{"formula": "clean Ru(10-10) surface", "case": "HfCl4 adsorbed on a full inhibitor layer of (dimethylamino)trimethylsilane (bound by SiMe3(NMe2) → SiC5H14N* + ½ H2; 2.2 per nm²), lateral cell area: 0.92 nm²", "xc": "r2SCAN+rVV10", "remark": "it binds more strongly between the inhibitors; r2SCAN+rVV10's magnetism here may be an artefact", "shortest hafnium–nitrogen distance, from the molecule to an inhibitor [Å]": 2.38, "Δz of the precursor's Hf from the undisturbed layer's top heavy atom, positive above it [Å]": 0.6, "net QTAIM (Bader) charge of the adsorbed species [e]": -0.12}
{"formula": "wurtzite-type CoO(0001) surface with a bridging OH coverage of 5.7 nm⁻² (model of the native oxide of Co)", "case": "bis(ethylcyclopentadienyl)ruthenium adsorbed on a full inhibitor layer of (dimethylamino)trimethylsilane (bound by SiMe3(NMe2) + H* → SiC3H9* + C2H7N; 2.8 per nm²), less one molecule per cell,, lateral cell area 1.40 nm², under 10 Pa of gas", "xc": "transition-state theory on rev-vdW-DF2//r2SCAN+rVV10", "remark": "not checked against measurements; this method nearly closes the oxide's gap; with estimated vibrations", "log10 of the equilibrium site occupancy (fraction of sites) by the intact molecule at 250 °C, neglecting reactions": -7.2}
{"formula": "clean W(110) surface", "case": "reaction [C4H9S]* + HfCp(NMe2)3 → NMe2* + [C4H9S]Hf(C5H5)(NMe2)2 (HfCp(NMe2)3 = (cyclopentadienyl)tris(dimethylamido)hafnium) at a full inhibitor layer of butanethiol (bound by BuSH → C4H9S* + ½ H2; 6.1 per nm²), less one molecule per cell,, lateral cell area: 1.48 nm²", "xc": "rev-vdW-DF2//r2SCAN+rVV10", "remark": "not checked against measurements; from a constrained structure, not a true saddle; the reference layer relaxed to a lower form", "transition-state energy relative to the separated reactants [eV]": 7.51, "activation barrier from the adsorbed state [eV]": 8.06}
{"formula": "amorphous HfO2 with 6.7×10¹⁴ OH/cm²", "case": "tetrakis(dimethylamido)hafnium adsorbed on a full inhibitor layer of 1-hexyne (bound by BuCCH + OH* → C6H9* + H2O; 5.0 per nm²), less one molecule per cell,, lateral cell area 1.19 nm², under 10 Pa of gas", "xc": "transition-state theory on ωB97M-V//r2SCAN+rVV10", "remark": "not checked against measurements; one patch of a glass that a learned potential made; with estimated vibrations", "log10 of the equilibrium site occupancy (fraction of sites) by the intact molecule at 250 °C, neglecting reactions": -6.4}
{"formula": "θ-TaN(0001) with every next-layer N site taken by NH", "case": "reaction N-H* + MoO2Cl2 → N-MoOCl2(OH)*, lateral cell area 0.89 nm², under 10 Pa of gas", "xc": "transition-state theory on r2SCAN+rVV10", "remark": "this method missed its lab check on sticking probabilities; a structure isn't fully relaxed; crowded by its periodic images; its electronic state is in doubt; the adsorbed molecule is an ion; the product can fall back, so it assumes a further step that takes 1 s", "log10 of net reaction events per site per second at 150 °C, disregarding competing reactions": -0.1, "log10 of net reaction events per site per second at 250 °C, disregarding competing reactions": -0.1, "log10 of net reaction events per site per second at 350 °C, disregarding competing reactions": -1.4, "log10 of net reaction events per site per second at 450 °C, disregarding competing reactions": -3.0}
{"formula": "bare Mo(110)", "case": "reaction [C5H4N]* + MoF6 → F* + [C5H4N]MoF5* at a full inhibitor layer of pyridine (bound by pyridine → C5H4N* + ½ H2; 4.6 per nm²), 1.54 nm² cell, gas at 10 Pa", "xc": "transition-state theory on r2SCAN+rVV10", "remark": "not checked against measurements; each molecule is taken to wait as the bound ion; from a constrained structure, not a true saddle; the adsorbed precursor is ionized, so this holds only at about one per cell; with estimated vibrations", "log10(A / s⁻¹) for the reaction from the adsorbed state at 400 °C": 12.3, "log10 of the first-order rate constant for reaction of the adsorbed species, in s⁻¹, at 400 °C": 1.0}
{"formula": "amorphous WO3 with 4.1 OH per nm² (a model of tungsten's native oxide), carrying the product of O-H* + Ru(tmm)(CO)3 → O-Ru(CO)3(tmm·H)*", "case": "reaction Ru(CO)3(tmm·H)* + H2 → RuH(CO)3* + tmm·H2, lateral cell area: 1.46 nm²", "xc": "HSE06-D3(BJ)//r2SCAN+rVV10", "remark": "not checked against measurements; a higher saddle may lie on the way; an approximate top, which may be no true saddle; one patch of a glass that a learned potential made", "activation barrier from the adsorbed state [eV]": 1.25, "transition-state energy relative to the separated reactants [eV]": 1.15}
{"formula": "pristine NiAl(110)", "case": "MoCl5 adsorbed on a full inhibitor layer of butanethiol (bound by BuSH → C4H9S* + ½ H2; 6.5 per nm²), lateral cell area: 0.92 nm²", "xc": "r2SCAN+rVV10", "remark": "not checked against measurements; the adsorbed precursor is ionized, so this holds only at about one per cell", "energy of molecular adsorption, with negative values meaning bound [eV]": -1.27}
{"formula": "(110) face of silicon in which every outermost atom carries one hydrogen atom", "case": "reaction RuCp2 → Ru(C5H5)* + C5H5* (opening one of the surface's Si-Si bonds; RuCp2 = bis(cyclopentadienyl)ruthenium), lateral cell area 1.25 nm², under 10 Pa of gas", "xc": "transition-state theory on HSE06-D3(BJ)//r2SCAN+rVV10", "remark": "r2SCAN+rVV10 missed its lab check on sticking probabilities; from a constrained structure, not a true saddle; with estimated vibrations", "log10 of the first-order rate constant for reaction of the adsorbed species, in s⁻¹, at 250 °C": -18.7}
{"formula": "dried a-SiO2 with strained, exposed Si sites and 1.4 free OH/nm²", "case": "reaction [C6H5N]H* + Ru(EtCp)2 → [C6H5N]Ru(EtCp)* + EtCpH (Ru(EtCp)2 = bis(ethylcyclopentadienyl)ruthenium) at a full inhibitor layer of aniline (bound by aniline → C6H6N* + H*; 1.4 per nm²), lateral cell area: 1.45 nm²", "xc": "optB88-vdW//r2SCAN+rVV10", "remark": "not checked against measurements; one patch of a glass that a learned potential made; the slab has a lower form", "transition-state energy relative to the separated reactants [eV]": 1.61, "activation barrier from the adsorbed state [eV]": 2.83, "energy change of reaction from isolated reactants to adsorbed products [eV]": 0.58, "ΔE_rxn (separated reactants → separated products) [eV]": 1.66}
{"formula": "clean Rh(111) surface", "case": "reaction MoO2Cl2 → MoO2Cl* + Cl* at a full inhibitor layer of (dimethylamino)trimethylsilane (bound by SiMe3(NMe2) → SiC5H14N* + ½ H2; 2.0 per nm²), less one molecule per cell,, lateral cell area 0.99 nm², under 10 Pa of gas", "xc": "transition-state theory on r2SCAN+rVV10", "remark": "not checked against measurements; an upper limit; r2SCAN+rVV10's magnetism here may be an artefact; with estimated vibrations", "log10 γ (γ = reaction probability per collision) at 400 °C": 0.0}
{"formula": "H-Si(100) (2×1, singly terminated dimer atoms) relative to a-SiO2 at a surface OH coverage of 4.1 nm⁻²", "case": "initial uptake of bis(acetylacetonato)dicarbonylruthenium with no inhibitor, 10 Pa precursor partial pressure", "xc": "transition-state theory on ωB97M-V//r2SCAN+rVV10 (no better than guessing on published processes)", "remark": "r2SCAN+rVV10 missed its lab check on sticking probabilities; first steps on ideal surfaces, not a film's selectivity; one patch of a glass that a learned potential made; the slab has a lower form; this approach missed its lab check on selectivity; uptake on H-terminated Si may be too low; uptake on SiO2 is rough", "log10 relative uptake rate (H-terminated Si vs. SiO2, 250 °C)": -3.2, "log10 relative uptake rate (H-terminated Si vs. SiO2, 350 °C)": -2.9}